When CuScZrSe₄ (Imma, no. 74) (temp. 600 K) is calculated with r²SCAN, the lattice thermal conductivity (a) is 2.0 W/(m K), the lattice thermal conductivity (b) is 1.9 W/(m K) and the lattice thermal conductivity (c) is 1.8 W/(m K).
When Ta₂Pd₃S₈ (Pbam, no. 55) (temp. 600 K) is calculated with r²SCAN, the lattice thermal conductivity is 6.9 W/(m K), the isotopically pure lattice thermal conductivity is 7.0 W/(m K), the lattice thermal conductivity in 100 nm grains is 4.5 W/(m K), the lattice thermal diffusivity is 3.6 mm²/s, the isochoric heat capacity is 1.92 MJ/(m³ K) and the heat capacity weighted anharmonic linewidth percent of frequency is 1.5.